1. Au₂SiS₃ (space group P2₁/c, #14): TASK computed difference between the minimum direct gap and the fundamental gap with the TASK functional 0.35 eV
2. Mg₃ZnS₄ (space group Pmn2₁, #31): TASK computed difference between the minimum direct gap and the fundamental gap with the TASK functional 0.00 eV
3. Rb₂LiNbS₄ (space group P-1, #2): TASK computed difference between the minimum direct gap and the fundamental gap with the TASK functional 0.03 eV
4. K₇O₂Cl₃ (space group I4/mmm, #139): TASK computed difference between the minimum direct gap and the fundamental gap with the TASK functional 0.00 eV